TiCoNiSi6 (space group P3m1)
functional: r²SCAN
D(E) averaged from about 0.4 eV below to about 0.4 eV above E$_{F}$: 0.244 states/eV per atom

magnesium zinc oxide MgZn$_{5}$O$_{6}$ (space group No. 156), substitutional Cl on the O site (site 2 of 6), substitution level 1/18
functional: PBEsol
unit-cell edge length a: 3.277 angstrom
lattice constant c: 15.85 angstrom
avg. dopant–NN distance (4 neighbors): 2.418 angstrom
lattice volume change on a per-atom basis: 3.936 %